HSE06 run on InGaZnO4 (space group P2/m), vacancy of Zn, Ga and Zn ordered in rows, charge -1, spin 1/2, about Cs symmetry, nucleus: In with 6 O at 2.13 to 2.23 Å, 2.21 Å from the atom with the most spin, mean of 2 alike (remark: this charge is never the stable one; the isotropic part lacks core polarization) finished: principal ¹¹⁵In hyperfine value (smallest in size) = -170 MHz, principal ¹¹⁵In hyperfine value (middle in size) = -173 MHz, principal ¹¹⁵In hyperfine value (largest in size) = -175 MHz
DD-RSH-CAM run on ordered PbZr₀.₅Ti₀.₅O₃ (space group R3m), Fᵢ center (remark: a lower state may be missing; a further charge may be stable; this method missed its lab check) finished: lowest stable charge = -1 e
rev-vdW-DF2//r2SCAN+rVV10 run on β-Si₃N₄(0001) surface with 6.0 NH₂ and 6.0 NH groups per nm², etch step (*N)Si(OH)3 + H2O(g) → *NH + Si(OH)4(g) (H2O breaking the last Si-N back bond; once the site has reacted with 2 H2O), 1.50 nm² cell (remark: not checked against measurements) finished: adsorption energy before reaction (negative if bound) = -0.51 eV, reaction energy (from the separated reactants to the separated products) = -0.08 eV, reaction energy (from the separated reactants to the adsorbed products, before desorption) = -1.20 eV, desorption energy of the gaseous product = 1.12 eV
r2SCAN+rVV10 run on zinc blende AlN co-doped with 8.33% Zn and 8.33% Si on the cation sites, stress-free, one quasi-random Al40Zn4Si4N48 cell finished: mean Bader charge of Al = 2.49 e, mean Bader charge of Si = 3.14 e, mean Bader charge of Zn = 1.08 e, mean Bader charge of N = -2.43 e
optB88-vdW on rev-vdW-DF2 geometries run on bare Ru(0001), ordered monolayer of the sulfonic acid C12H26O3S (R-SO3H → RSO3* + ½ H2, R = dodecyl), 3.17 molecules per nm², 1 per cell (remark: not checked against measurements) finished: reaction energy per molecule (from the uncoated surface and the gas, negative if favourable) = -3.06 eV
r2SCAN run on amorphous In-Ga-Zn oxide (In:Ga:Zn = 3:1:2), In atom (bonded to 5 O; 3.72 Å from the defect) at an O vacancy holding one H (charge +1; as H on metal; the missing O was bonded to 3 In and 1 Zn; nearest metals Zn at 1.7 Å, In at 2.2 Å, In at 2.5 Å, In at 2.6 Å and In at 3.4 Å) (remark: such values missed their lab check, which had only other elements; a learned potential made the glass; includes a lasting rearrangement of the glass) finished: quadrupole coupling C_Q of ¹¹⁵In = -164 MHz, field-gradient asymmetry η = 0.32
r2SCAN run on ZrO₂:Ti (Pca2₁, Ti on 6.25% of cation sites), (001) film at 0% biaxial strain, one quasi-random Zr30Ti2O64 cell, uniform polarization reversal with the polar and spacer layers swapping roles (remark: not checked against measurements) finished: switching barrier = 32.2 meV per formula unit, energy of the reversed state relative to the start, with the dopants left in place = 0.0 meV per formula unit, spontaneous polarization (half the charge switched along c) = 48.6 μC/cm²
HSE06 on r2SCAN geometries run on amorphous In-Zn-O with In:Zn = 1:3, In atom (bonded to 5 O; 3.69 Å from the defect) at an O vacancy (charge 0; the missing O was bonded to 1 In and 3 Zn; nearest metals Zn at 1.7 Å, In at 1.9 Å, Zn at 2.1 Å, Zn at 2.4 Å and Zn at 3.2 Å) (remark: such values missed their lab check, which had only other elements; a learned potential made the glass; it may ionize in a larger cell) finished: quadrupole coupling C_Q of ¹¹⁵In = 183 MHz
optB88-vdW//PBE0-D3(BJ) run on gas-phase reaction Zr(N(CH3)2)4 → Zr(CH3NCH2)(N(CH3)2)2 + HN(CH3)2 (remark: the same calculation in ωB97M-V missed its lab check on main-group barriers; the saddle lies below the separated products) finished: activation enthalpy at 298 K (one step) = 138.3 kJ/mol
ωB97M-V//PBE0-D3(BJ) run on the gas-phase reaction Sc(MeCp)3 + NH3 → Sc(MeCp)2(NH2) + MeCpH (remark: not checked against measurements) finished: reaction enthalpy at 298 K = 15.9 kJ/mol, Gibbs energy of reaction at 298 K and 1 bar = -1 kJ/mol, Gibbs energy of reaction at 500 K and 1 bar = -14 kJ/mol, Gibbs energy of reaction at 700 K and 1 bar = -28 kJ/mol
transition-state theory on r2SCAN+rVV10 run on single Rh adatom on monolayer MoS₂ (remark: this method missed its lab check on barriers) finished: rate per path of hopping in the easiest direction (25 °C) = 0.47 s⁻¹, rate per path of hopping in the easiest direction (100 °C) = 200 s⁻¹, rate per path of hopping in the easiest direction (250 °C) = 190000 s⁻¹, rate per path of hopping in the easiest direction (400 °C) = 8.9e+06 s⁻¹
LAK run on Ca₄In₂N (space group I4₁/amd), r2SCAN structure finished: product ρλ of resistivity and mean free path (constant mean free path, along a) = 26.8 ×10⁻¹⁶ Ω m², product ρλ of resistivity and mean free path (constant mean free path, along c) = 123 ×10⁻¹⁶ Ω m², product ρλ of resistivity and mean free path (constant mean free path, from the conductivity's mean over directions) = 36.2 ×10⁻¹⁶ Ω m²
r2SCAN-D4//PBE0-D3(BJ) run on gas-phase reaction Cr(C2Me2)(CO)5 → Cr(CO)5 + butyne, C2Me2: 2-butyne, butyne: 2-butyne (remark: this method missed its lab check) finished: bond dissociation enthalpy at 298 K = 105.5 kJ/mol
r2SCAN + Boltzmann transport with a constant mean free path run on LuCuSi (space group P6₃/mmc), r2SCAN structure (remark: not checked against measurements) finished: transverse orbital magnetoresistance Δρ/ρ (averaged over three axes, with field times mean free path at 100 T nm) = 2.2 %, transverse orbital magnetoresistance Δρ/ρ (averaged over three axes, with field times mean free path at 1000 T nm) = 68 %, longitudinal orbital magnetoresistance Δρ/ρ (averaged over three axes, with field times mean free path at 100 T nm) = 0.39 %, longitudinal orbital magnetoresistance Δρ/ρ (averaged over three axes, with field times mean free path at 1000 T nm) = 7.8 %
a collision-limit estimate on CCSD(T)//PBE0-D3(BJ) run on gas-phase reaction Hf(NMe2)2(OiPr)2 → Hf(NMe2)(OiPr)2 + NMe2 (remark: not checked against measurements) finished: log10 of an upper bound on the high-pressure rate constant in s⁻¹ (200 °C) = -22.8, log10 of an upper bound on the high-pressure rate constant in s⁻¹ (300 °C) = -15.5, log10 of an upper bound on the high-pressure rate constant in s⁻¹ (400 °C) = -10.3
transition-state theory on HSE06-D3(BJ)//r2SCAN+rVV10 run on amorphous SiO₂ surface with an OH density of 4.1 nm⁻², reaction O-[C3H9Si]* + HfCp(NMe2)3 → O-Hf(C5H5)(NMe2)2* + [C3H9Si]NMe2 (HfCp(NMe2)3 = (cyclopentadienyl)tris(dimethylamido)hafnium) at a full inhibitor layer of (dimethylamino)trimethylsilane (bound by SiMe3(NMe2) + H* → SiC3H9* + C2H7N; 2.8 per nm²), 1.45 nm² cell, gas at 10 Pa (remark: not checked against measurements; an unconfirmed saddle; one patch of a glass that a learned potential made; the slab has a lower form; with estimated vibrations) finished: log10 of the net rate per site in s⁻¹, ignoring competing reactions (150 °C) = -32.5, log10 of the net rate per site in s⁻¹, ignoring competing reactions (250 °C) = -27.2, log10 of the net rate per site in s⁻¹, ignoring competing reactions (350 °C) = -23.6
r2SCAN+rVV10 run on unsupported w-ZnO(101̄0) film (P6_3mc, 6 cation layers), in-plane lattice relaxed, with areas as cut, bare (remark: not checked against measurements) finished: spacing between cation layers 1 and 2 (counted from the surface, mean of both faces) = 2.668 Å, spacing between cation layers 2 and 3 (counted from the surface, mean of both faces) = 2.748 Å, spacing between cation layers 3 and 4 (counted from the surface, mean of both faces) = 2.758 Å
a mean-field microkinetic model on optB88-vdW//rev-vdW-DF2 (worse than guessing on published processes) run on thermal ALD of Rh on Rh(111) from Rh(Me-amd)(CO)2, then CH3CH2OH, doses: 10 Pa for 2 s then 100 Pa for 10 s, with 5 s purges, Me-amd: N,N'-dimethylacetamidinate (remark: this model missed its lab check; the model has no sink for the precursor's carbon, so any that stays limits growth; unlimited, CVD-like growth from an endless supply of gas, with solid C favoured) finished: net Rh growth per cycle (300 °C) = 3.4 atoms/nm², net Rh growth per cycle (400 °C) = 38 atoms/nm²
r2SCAN run on m-zirconia, Cl_{O}–Oᵢ, in its lowest form at each charge (remark: not checked against measurements) finished: relaxation volume (charge -2, Fermi level at the valence band top) = 12.0 Å³, relaxation volume (charge -2, Fermi level at the conduction band bottom) = 11.7 Å³
rev-vdW-DF2 run on bare Mo(110), ordered monolayer of the alkyne C8H6 (R-C≡CH → RCC* + ½ H2, R = phenyl), 3.58 molecules per nm², 1 per cell (remark: this kind of calculation missed its lab check) finished: monolayer thickness (from the uncoated surface's top atom to the molecules', not counting H) = 5.3 Å
PBE0-D3(BJ)//ωB97X-D3(BJ) run on gas-phase oxidative addition of NH₃ to Rh(Me-amd)(CO) to give RhH(Me-amd)(NH₂)(CO), Me-amd: N,N'-dimethylacetamidinate (remark: the same calculation in ωB97M-V missed its lab check on transition metals' reaction enthalpies; a species has a lower, rearranged form) finished: reaction enthalpy at 298 K = -32.9 kJ/mol
r2SCAN-D4/SMD//B3LYP-D4 run on reaction of H₃O⁺(aq) with the InAs model cluster InCl₂(H₂O)-AsH₂ that hydrolyzes the In–As bond, 3 further explicit waters, etchant at 1 mol/L, hydrolysis (remark: this method missed its lab check; includes the metal's uptake of water; the metal may hold too few waters) finished: Gibbs energy of the reactant complex relative to the separated reactants (25 °C) = 26.3 kJ/mol, Gibbs energy of the first transition state relative to the separated reactants (H transfer, 25 °C) = 65.2 kJ/mol, Gibbs energy of the intermediate relative to the separated reactants (with the bond whole and no new group other than water on the metal, 25 °C) = 18.8 kJ/mol, Gibbs energy of the product complex relative to the separated reactants (25 °C) = 20.3 kJ/mol
LAK on r2SCAN geometries run on amorphous In-Ga-Zn oxide (In:Ga:Zn = 5:1:3), O atom (bonded to 1 In, 1 Ga and 2 Zn at 1.93 to 2.21 Å), defect-free, quenched sample 3 (remark: such values missed their lab check; a learned potential made the glass) finished: quadrupole coupling C_Q of ¹⁷O = 1.84 MHz
HSE06 ΔSCF on r2SCAN geometries run on amorphous oxide with a metal composition of In:Ga:Zn = 2:1:3, nearest metal to an H on metal at an O vacancy holding one H (charge -1; with two electrons trapped on metals) (remark: not checked against measurements; a learned potential made the glass; some sites may ionize in a larger cell; some sites include a lasting rearrangement of the glass; most sites are probably less stable than at charge +1) finished: scatter (1σ) of the core-level Zn 2p binding-energy shift (over 5 sites where that is Zn) = 0.29 eV
rev-vdW-DF2 run on elementary step CH₃N* + * → CH₂N* + H* on tetragonal MoSi₂(112) with Si termination (remark: the surface itself rearranges; the barrier may be too low, as DFT didn't follow the whole path) finished: C-H distance in the transition state (breaking bond) = 1.89 Å, magnitude of the transition state's imaginary frequency (rigid slab) = 292 cm-1, net Bader charge on the adsorbate in the transition state = -1.56 e, zero-point correction to the forward barrier = -0.16 eV
ωB97X-D3(BJ) run on gaseous iPrNH2⁺, doublet, cation of: isopropylamine finished: Hirshfeld charge on each CH3 group = 0.15 e, Hirshfeld charge on the CH group = 0.18 e, Hirshfeld charge on the NH2 group = 0.53 e, lowest Hirshfeld spin population on one CH3 group = 0.03, highest Hirshfeld spin population on one CH3 group = 0.04, Hirshfeld spin population on the CH group = 0.20
optB88-vdW//r2SCAN+rVV10 run on amorphous TiO2 with 4.1 OH per nm², reaction C4H12NOSi* + H* → C4H13NOSi at a full inhibitor layer of bis(dimethylamino)dimethylsilane (bound by SiMe2(NMe2)2 + H* → SiC4H12N* + C2H7N; 2.0 per nm²), 1.46 nm² cell (remark: r2SCAN+rVV10 missed its lab check on layers' densities and losses; one patch of a glass that a learned potential made) finished: reaction energy (to the adsorbed products) = 0.05 eV, reaction energy (to the separated products) = 1.60 eV, desorption energy of the gaseous product = 1.55 eV
ωB97M-V//r2SCAN+rVV10 run on Si₂Cl₆ adsorbate on a hydroxylated α-Al₂O₃(0001) surface with a bridging OH coverage of 15.3 per nm², coverage 0.73 per nm², intact (remark: not checked against measurements; partly dissociated, with a bond stretched by over 18%; a bond of the surface opens) finished: adsorption energy (negative if bound) = -0.95 eV
r2SCAN run on hexagonal germanium dioxide, Asᵢ migration, path: the lowest for long-range travel along one line, charge +3 (remark: not checked against measurements) finished: migration barrier = 0.91 eV
r2SCAN+rVV10 run on amorphous HfO₂ surface with an OH density of 6.7 nm⁻², N,N-dimethylaniline adsorbed, 1.19 nm² cell (remark: one patch of a glass that a learned potential made) finished: change in the cell's dipole moment on adsorption (positive if its positive end points outward) = 0.25 e Å, zero-point correction to the adsorption energy = 0.07 eV, harmonic entropy of adsorption (250 °C, 1 bar) = -203 J/(mol K)
harmonic transition-state theory on optB88-vdW//rev-vdW-DF2 run on elementary step SiHBr₂* + * → SiHBr* + Br* on Mo₃Si(110) with Si termination (remark: the same calculation in rev-vdW-DF2 missed its lab check on barriers) finished: log10 of the forward rate constant in s⁻¹ (200 °C) = 9.9, log10 of the forward rate constant in s⁻¹ (300 °C) = 10.3, log10 of the forward rate constant in s⁻¹ (400 °C) = 10.6, log10 of the backward rate constant in s⁻¹ (300 °C, per site at unit coverages) = 10.2
HSE06 on r2SCAN geometries run on amorphous oxide with a metal composition of In:Ga:Zn = 1:4:1, Ga atom (bonded to 4 O; 2.87 Å from the defect) at interstitial H (charge -1; as H on metal; nearest metals Ga at 1.6 Å, Ga at 2.5 Å, In at 2.7 Å, Ga at 2.9 Å and Ga at 3.4 Å) (remark: such values missed their lab check; a learned potential made the glass; usually not the lowest form at this charge) finished: quadrupole coupling C_Q of ⁷¹Ga = -15.5 MHz